DFT results

compound; system; method; remark; pseudocubic short-axis length [Å]; median of the three pseudocubic lattice parameters [Å]; longest pseudocubic axis [Å]
magnesium-doped monoclinic HfO2, S.G. P21/c, 3.12% cation-site doping, O-site vacancies 1.56% compensating and 1.56% uncompensated; stress-free, one quasi-random Hf31MgO62 cell; LDA; not checked against measurements; 5.050; 5.130; 5.210
Sc-Mo co-doped m-Hf0.5Zr0.5O2 (P21/c), 12.5 cat% Sc and 6.25 cat% Mo; stress-free, one quasi-random Hf13Zr13Sc4Mo2O64 cell; PBEsol; not checked against measurements; 5.091; 5.177; 5.258
antipolar orthorhombic (Pbca) HfO2 with La on 6.25% of the cation sites and Ta on 6.25% of the cation sites; clamped to the polar phase's (001) plane at +2% biaxial strain, in its own lowest orientation, one quasi-random Hf28La2Ta2O64 cell; PBEsol; not checked against measurements; 4.948; 5.158; 5.356
Ce-doped antipolar orthorhombic Pbca HfO2 with 12.5% of the cation sites occupied by Ce; clamped to the polar phase's (001) plane at -2% biaxial strain, in its own lowest orientation, one quasi-random Hf28Ce4O64 cell; PBEsol; not checked against measurements; 4.970; 5.160; 5.269